{"formula": "SnGeC3", "sg": "R3m", "xc": "PET-OMat-S (machine-learned potential)", "lowest optical phonon frequency at Γ (imaginary shown as negative) [cm^-1]": 65.60}
{"formula": "wurtzite cadmium(II) telluride", "sg": "P63mc", "xc": "DFT-PBEsol", "lowest optical phonon frequency at Γ (imaginary shown as negative) [cm^-1]": 26.22}
{"formula": "Hf3ZrO8", "sg": "I-42m", "xc": "DFT-PBEsol", "lowest optical phonon frequency at Γ (imaginary shown as negative) [cm^-1]": 69.58, "mean electronic dielectric constant ε∞": 5.250, "directionally averaged long-wavelength refractive index": 2.291, "extraordinary minus ordinary refractive index": -0.110}
{"formula": "reidite (zirconium orthosilicate)", "sg": "I41/a", "case": "(100) plane strained biaxially by +1%", "xc": "DFT-PBEsol", "lowest optical phonon frequency at Γ (imaginary shown as negative) [cm^-1]": 192.2, "mean electronic dielectric constant ε∞": 4.599, "directionally averaged long-wavelength refractive index": 2.145, "expt.": "unstrained ZrSiO4 (phase not stated): electronic permittivity 3.8 (from refractive index squared); unstrained ZrSiO4 (zircon, I41/amd): refractive index 1.92 (at 589 nm, 298 K)"}
{"formula": "Cu2AuIn", "sg": "F-43m", "case": "at a pressure of 4 GPa", "xc": "DFT-PBEsol", "lowest optical phonon frequency at Γ (imaginary shown as negative) [cm^-1]": 112.0}
{"formula": "PtIn2", "sg": "Fm-3m", "case": "(001) plane strained biaxially by +2%", "xc": "DFT (r2SCAN)", "lowest optical phonon frequency at Γ (imaginary shown as negative) [cm^-1]": 125.6}
{"formula": "indium sesquioxide (In2O3)", "sg": "Pbcn", "xc": "DFT (r2SCAN)", "lowest optical phonon frequency at Γ (imaginary shown as negative) [cm^-1]": 95.95, "mean electronic dielectric constant ε∞": 4.679, "directionally averaged long-wavelength refractive index": 2.163, "expt.": "In2O3 (Ia-3): electronic permittivity 3.95, refractive index 1.95 (at 1250 nm)"}
{"formula": "Co2Pd2Fe", "sg": "R3m", "xc": "EAM (force field)", "lowest optical phonon frequency at Γ (imaginary shown as negative) [cm^-1]": 63.50}
{"formula": "InGaPAs", "sg": "Pmm2", "xc": "MACE-MPA-0 (machine-learned potential)", "lowest optical phonon frequency at Γ (imaginary shown as negative) [cm^-1]": 72.09}
{"formula": "LiMgPdSn-type RuFeCoSi", "xc": "MACE-MPA-0 (machine-learned potential)", "lowest optical phonon frequency at Γ (imaginary shown as negative) [cm^-1]": 210.3}
{"formula": "HfTiNi2Sn2", "sg": "Pmn21", "xc": "DFT-PBE", "lowest optical phonon frequency at Γ (imaginary shown as negative) [cm^-1]": 80.83}
{"formula": "NbSiC2", "sg": "P63mc", "xc": "SevenNet-l3i5 (machine-learned potential)", "lowest optical phonon frequency at Γ (imaginary shown as negative) [cm^-1]": 64.51}
{"formula": "boron nitride (BN)", "case": "sheet", "xc": "GFN1-xTB (tight binding)", "lowest optical phonon frequency at Γ (imaginary shown as negative) [cm^-1]": 695.3}
{"formula": "CdAl2HfO6", "sg": "P-3m1", "case": "(0001) plane strained biaxially by +3%", "xc": "DFT-PBE", "lowest optical phonon frequency at Γ (imaginary shown as negative) [cm^-1]": 74.03, "mean electronic dielectric constant ε∞": 4.279}
{"formula": "NiRu", "sg": "P4/mmm", "xc": "revPBE", "lowest optical phonon frequency at Γ (imaginary shown as negative) [cm^-1]": 172.4}
{"formula": "hexagonal lanthanum(III) chloride", "case": "(0001) plane strained biaxially by +3.6%", "xc": "DFT-PBE", "lowest optical phonon frequency at Γ (imaginary shown as negative) [cm^-1]": 75.01, "mean electronic dielectric constant ε∞": 3.609, "directionally averaged long-wavelength refractive index": 1.900, "extraordinary minus ordinary refractive index": 0.114, "expt.": "unstrained LaCl3 (P63/m): refractive index 1.9 (at 335 nm, at emission peak wavelength); unstrained LaCl3 (hexagonal, P63/m): electronic permittivity 3.71 (single crystal, in the basal plane, IR reststrahlen reflection fit)"}
{"formula": "AlB2-type yttrium diboride", "sg": "P6/mmm", "case": "(0001) plane strained biaxially by +1.6%", "xc": "DFT-PBE", "lowest optical phonon frequency at Γ (imaginary shown as negative) [cm^-1]": 344.9}
{"formula": "TiTaWCo9", "sg": "P4mm", "xc": "EAM (force field)", "lowest optical phonon frequency at Γ (imaginary shown as negative) [cm^-1]": 85.57}
{"formula": "GaB3N2P2", "sg": "Pmm2", "xc": "PET-OMAD-S+D3(BJ) (machine-learned potential)", "lowest optical phonon frequency at Γ (imaginary shown as negative) [cm^-1]": -136.6}
{"formula": "Mg4SSeTe2", "sg": "P-42m", "case": "under biaxial strain of +1% in the (001) plane, other dimensions fixed", "xc": "DFT-PBEsol", "lowest optical phonon frequency at Γ (imaginary shown as negative) [cm^-1]": 58.29, "mean electronic dielectric constant ε∞": 5.138, "directionally averaged long-wavelength refractive index": 2.267}
{"formula": "Tl3SbS3", "sg": "R3m", "case": "under uniaxial strain of +1.5% in the [11-20] direction", "xc": "DFT-PBEsol", "lowest optical phonon frequency at Γ (imaginary shown as negative) [cm^-1]": 31.03}
{"formula": "FeAuNi2", "sg": "Pmma", "xc": "PET-OMat-S (machine-learned potential)", "lowest optical phonon frequency at Γ (imaginary shown as negative) [cm^-1]": 75.38}
{"formula": "ZnBi2SnO6", "sg": "R3", "xc": "DFT-PBEsol", "lowest optical phonon frequency at Γ (imaginary shown as negative) [cm^-1]": 85.87, "mean electronic dielectric constant ε∞": 6.092, "directionally averaged long-wavelength refractive index": 2.468, "extraordinary minus ordinary refractive index": -0.096}
{"formula": "ordered InAs0.5Sb0.5", "sg": "P-4m2", "case": "at a pressure of 4.5 GPa", "xc": "RPBE", "lowest optical phonon frequency at Γ (imaginary shown as negative) [cm^-1]": 33.36}
{"formula": "SnCSe4", "sg": "C2/m", "xc": "MACE-MPA-0 (machine-learned potential)", "lowest optical phonon frequency at Γ (imaginary shown as negative) [cm^-1]": -305.2}
{"formula": "TiHf2TaSi4", "sg": "Pmmm", "xc": "MACE-MPA-0 (machine-learned potential)", "lowest optical phonon frequency at Γ (imaginary shown as negative) [cm^-1]": -70.75}
{"formula": "GaAlPSb", "sg": "P3m1", "case": "strained +1.12% in shear between [1-100] and [0001]", "xc": "MACE-MPA-0 (machine-learned potential)", "lowest optical phonon frequency at Γ (imaginary shown as negative) [cm^-1]": 65.47}
{"formula": "ordered Ge0.25Si0.75C", "sg": "P3m1", "case": "keeping the PbSi3C4 lattice", "xc": "DFT-PBEsol", "lowest optical phonon frequency at Γ (imaginary shown as negative) [cm^-1]": 143.9}
{"formula": "gamma-CuBr", "sg": "F-43m", "case": "+1% biaxial strain in the (001) plane", "xc": "GFN1-xTB (tight binding)", "lowest optical phonon frequency at Γ (imaginary shown as negative) [cm^-1]": 164.8}
{"formula": "ordered GaP0.5Sb0.5", "sg": "P-4m2", "case": "(001) plane strained biaxially by +1.5%", "xc": "LAK", "remark": "doubtful: the result may have an error that comes from the set-up or the analysis", "lowest optical phonon frequency at Γ (imaginary shown as negative) [cm^-1]": 135.3}
{"formula": "InGa5P3As3", "sg": "P3m1", "xc": "PET-OMat-S+D3(BJ) (machine-learned potential)", "lowest optical phonon frequency at Γ (imaginary shown as negative) [cm^-1]": 36.10}
{"formula": "In4GaYN6", "sg": "Cm", "xc": "PET-MAD-S 1.6 (machine-learned potential)", "lowest optical phonon frequency at Γ (imaginary shown as negative) [cm^-1]": 97.30}